{"formula": "C15H18N2", "sg": "P-1", "xc": "r2SCAN+rVV10", "C45 [GPa]": -0.9, "C46 [GPa]": 0.5, "C56 [GPa]": 0.0}
{"formula": "MgTi₂Co₃", "sg": "P4/mmm", "xc": "r2SCAN meta-GGA", "C11 [GPa]": 240, "C12 [GPa]": 76.1, "C13 [GPa]": 53.7, "C33 [GPa]": 176, "C44 [GPa]": 83.7, "C66 [GPa]": 88.5}
{"formula": "CuCoMn4S8", "sg": "F-43m", "xc": "r2SCAN meta-GGA", "C11 [GPa]": 109, "C12 [GPa]": 66.3, "C44 [GPa]": 46.7}
{"formula": "BaYCu₂Ge₂", "sg": "P3̄m1", "xc": "r2SCAN meta-GGA", "C11 [GPa]": 143, "C12 [GPa]": 25.5, "C13 [GPa]": 49.2, "C33 [GPa]": 84.2, "C44 [GPa]": 34.0, "C14 [GPa]": 6.0}
{"formula": "CrTa₂Te₂Se₄", "sg": "Pc", "xc": "r2SCAN+rVV10", "C44 [GPa]": 39.8, "C55 [GPa]": 10.2, "C66 [GPa]": 9.7, "C15 [GPa]": 1.6, "C25 [GPa]": -3.1, "C35 [GPa]": -11.0}
{"formula": "Sc₂Sb", "sg": "P4/nmm", "xc": "r2SCAN meta-GGA", "C11 [GPa]": 123, "C12 [GPa]": 55.4, "C13 [GPa]": 41.2, "C33 [GPa]": 174, "C44 [GPa]": 42.2, "C66 [GPa]": 63.3}
{"formula": "La₉Sb₅O₅", "sg": "P4/n", "xc": "r2SCAN+rVV10", "C11 [GPa]": 144, "C12 [GPa]": 49.0, "C13 [GPa]": 31.4, "C33 [GPa]": 151, "C44 [GPa]": 23.5, "C66 [GPa]": 32.1}
{"formula": "Pb₂Cd₃(SeO₃)₄I₂", "sg": "P2/c", "xc": "r2SCAN meta-GGA", "C11 [GPa]": 51.5, "C12 [GPa]": 28.1, "C13 [GPa]": 16.5, "C22 [GPa]": 82.3, "C23 [GPa]": 21.6, "C33 [GPa]": 43.1}
{"formula": "C₃H₉Cl₃MnN₂O₂", "sg": "Pca2₁", "xc": "r2SCAN+U+rVV10", "C11 [GPa]": 31.3, "C12 [GPa]": 13.2, "C13 [GPa]": 12.4, "C22 [GPa]": 31.1, "C23 [GPa]": 12.9, "C33 [GPa]": 40.2}
{"formula": "LaNi₄P₁₂", "sg": "Im3̄", "xc": "r2SCAN meta-GGA", "C11 [GPa]": 230, "C12 [GPa]": 74.1, "C44 [GPa]": 77.7}
{"formula": "V₃W₂Si₃", "sg": "Ibam", "xc": "r2SCAN meta-GGA", "C44 [GPa]": 118, "C55 [GPa]": 137, "C66 [GPa]": 163}
{"formula": "BaCa₂F₇", "sg": "C2/m", "xc": "r2SCAN meta-GGA", "C11 [GPa]": 112, "C12 [GPa]": 50.6, "C13 [GPa]": 29.6, "C22 [GPa]": 116, "C23 [GPa]": 48.1, "C33 [GPa]": 111}
{"formula": "BaMg₂Ga₄", "sg": "Immm", "xc": "r2SCAN meta-GGA", "C11 [GPa]": 107, "C12 [GPa]": 12.0, "C13 [GPa]": 26.0, "C22 [GPa]": 82.0, "C23 [GPa]": 25.7, "C33 [GPa]": 102}
{"formula": "Y₆MnGe₂S₁₄", "sg": "P3", "xc": "r2SCAN meta-GGA", "C11 [GPa]": 120, "C12 [GPa]": 40.9, "C13 [GPa]": 55.7, "C33 [GPa]": 62.4, "C44 [GPa]": 44.6, "C14 [GPa]": -2.3}
{"formula": "WPdPt₄", "sg": "Pmmm", "xc": "r2SCAN meta-GGA", "C11 [GPa]": 459, "C12 [GPa]": 211, "C13 [GPa]": 152, "C22 [GPa]": 377, "C23 [GPa]": 223, "C33 [GPa]": 406}
{"formula": "La₆InSb₂Te₃", "sg": "C2/m", "xc": "r2SCAN+rVV10", "C44 [GPa]": 59.9, "C55 [GPa]": 24.4, "C66 [GPa]": 19.2, "C15 [GPa]": 18.3, "C25 [GPa]": -10.0, "C35 [GPa]": -7.7}
{"formula": "Ba2MnGaTe5", "sg": "Cmc21", "xc": "r2SCAN+rVV10", "C11 [GPa]": 61.1, "C12 [GPa]": 19.6, "C13 [GPa]": 24.3, "C22 [GPa]": 34.7, "C23 [GPa]": 20.5, "C33 [GPa]": 45.0}
{"formula": "Pb₂Hg₄O(NO₃)₆", "sg": "Fd3̄m", "xc": "r2SCAN meta-GGA", "C11 [GPa]": 48.6, "C12 [GPa]": 36.7, "C44 [GPa]": 11.3}
{"formula": "MnFeSn", "sg": "Cmcm", "xc": "r2SCAN meta-GGA", "C11 [GPa]": 218, "C12 [GPa]": 96.6, "C13 [GPa]": 43.3, "C22 [GPa]": 175, "C23 [GPa]": 32.2, "C33 [GPa]": 180}
{"formula": "TaV₄W₅", "sg": "P4/mmm", "xc": "r2SCAN meta-GGA", "C11 [GPa]": 376, "C12 [GPa]": 194, "C13 [GPa]": 199, "C33 [GPa]": 382, "C44 [GPa]": 45.2, "C66 [GPa]": 47.6}
{"formula": "SrCaAgAu", "sg": "Amm2", "xc": "r2SCAN meta-GGA", "C44 [GPa]": 17.8, "C55 [GPa]": 22.3, "C66 [GPa]": 21.3}
{"formula": "CaAgSe₂", "sg": "P4/mmm", "xc": "r2SCAN meta-GGA", "C11 [GPa]": 98.5, "C12 [GPa]": 52.5, "C13 [GPa]": 25.7, "C33 [GPa]": 127, "C44 [GPa]": 14.1, "C66 [GPa]": 47.1}
{"formula": "Li₃Nb₄O₁₂", "sg": "P1", "xc": "r2SCAN meta-GGA", "C24 [GPa]": 10.6, "C25 [GPa]": 0.2, "C26 [GPa]": 7.3, "C34 [GPa]": 2.9, "C35 [GPa]": 3.2, "C36 [GPa]": -4.0}
{"formula": "La₃MoO₆", "sg": "R3̄", "xc": "r2SCAN+U", "C11 [GPa]": 216, "C12 [GPa]": 105, "C13 [GPa]": 108, "C33 [GPa]": 117, "C44 [GPa]": 39.3, "C14 [GPa]": -0.7}